DFT results

At the DFT-PBEsol level, KGeBiI$_6$ (#149) shows a CBM effective mass of 0.47 m_0. According to r2SCAN+SOC, Nb3In (P4/mmm) has a density of electronic states g(E) within roughly 0.2 eV on either side of the Fermi level of 0.599 states/eV per atom. At the DFT-r2SCAN level, Ti2Pb (Cmcm) shows a crystallographic density D$_x$ of 8.781 g/cc, an average nearest-neighbor distance of 2.893 Å, an a-axis lattice constant of 3.644 Å, a lattice constant b of 13.91 Å, a c lattice constant of 4.520 Å and a Pb-site bond length averaged over the 12 nearest neighbours of 3.057 Å. At the v2-sregTM level, Sc$_4$CSeS$_2$ (#69) shows a density of electronic states g(E) within roughly 0.4 eV on either side of the Fermi level of 0.368 states/eV per atom.